Computed values

Sn5Se4 (P21/c, monoclinic), oxygen at an interstitial site by the study of a defect (r2SCAN+rVV10, against HSE06's band edges) → defect formation energy E_f (EF at midgap, most favorable chemical potentials) 0.93 eV, energy to form the interstitial from its elemental reservoir at a mid-gap Fermi level -2.00 eV
MgZn3Se4 (P-43m), Cu on Mg's site by the study of a defect (r2SCAN, against HSE06's band edges) → defect formation energy E_f (EF at midgap, most favorable chemical potentials) 0.23 eV
Bi2Sr4O (I4mm, tetragonal), hydrogen at an interstitial site by the study of a defect (r2SCAN+rVV10, against HSE06's band edges) → defect formation energy E_f (EF at midgap, most favorable chemical potentials) 1.02 eV
monoclinic HfO2, manganese at an interstitial site by the study of a defect (r2SCAN, against HSE06's band edges) → defect formation energy E_f (EF at midgap, most favorable chemical potentials) 1.41 eV, energy to form the interstitial from its elemental reservoir at a mid-gap Fermi level 1.41 eV
Bi6Ca4O13 (Amm2, orthorhombic), nickel at an interstitial site by the study of a defect (r2SCAN, against HSE06's band edges) → defect formation energy E_f (EF at midgap, most favorable chemical potentials) 0.97 eV, energy to form the interstitial from its elemental reservoir at a mid-gap Fermi level 0.87 eV
SnMg2GeN4 (Pmn21, orthorhombic), phosphorus at an interstitial site by the study of a defect (r2SCAN, against HSE06's band edges) → defect formation energy E_f (EF at midgap, most favorable chemical potentials) 6.84 eV, energy to form the interstitial from its elemental reservoir at a mid-gap Fermi level 3.74 eV
Hf7SiO16 (P1, triclinic), iron at an interstitial site by the study of a defect (r2SCAN, against HSE06's band edges) → defect formation energy E_f (EF at midgap, most favorable chemical potentials) 2.10 eV, energy to form the interstitial from its elemental reservoir at a mid-gap Fermi level 2.10 eV
Sb16Se21S3 (P-1, triclinic), substitutional potassium on the antimony site by the study of a defect (r2SCAN+rVV10, against HSE06's band edges) → defect formation energy E_f (EF at midgap, most favorable chemical potentials) 0.46 eV
PdGe64 (R-3m, rhombohedral), sodium at an interstitial site by the study of a defect (r2SCAN, against HSE06's band edges) → defect formation energy E_f (EF at midgap, most favorable chemical potentials) 1.29 eV, energy to form the interstitial from its elemental reservoir at a mid-gap Fermi level 0.77 eV
Sn2CdMgAs4 (I-4, tetragonal), substitutional manganese on the tin site by the study of a defect (r2SCAN+rVV10, against HSE06's band edges) → defect formation energy E_f (EF at midgap, most favorable chemical potentials) 1.45 eV, formation energy of the defect on its preferred site (Fermi level at midgap, most favourable chemical potentials) 1.43 eV
wurtzite InSb (P63mc), interstitial P by the study of a defect (r2SCAN+rVV10, against HSE06's band edges) → defect formation energy E_f (EF at midgap, most favorable chemical potentials) 2.35 eV, energy to form the interstitial from its elemental reservoir at a mid-gap Fermi level 2.03 eV
zincblende MgTe, substitutional thallium on the magnesium site by the study of a defect (r2SCAN+rVV10, against HSE06's band edges) → defect formation energy E_f (EF at midgap, most favorable chemical potentials) 0.88 eV